| compound | space group | case | theory | electron affinity (EA) [eV] |
|---|---|---|---|---|
| trigonal Cs2PdC2 | #164 | (11-20) surface, 11.5 Å film | DFT (PBE) | 1.2 |